According to HSE06+D3(BJ), a neutral Se-on-Sn antisite (Se$_\text{Sn}$) in monoclinic SnGeSSe$_3$ (C2/m) (24-atom cell, from the pure elements) (remark: doubtful: it includes the strain energy of another functional's geometry) has a formation energy of 2.45 eV.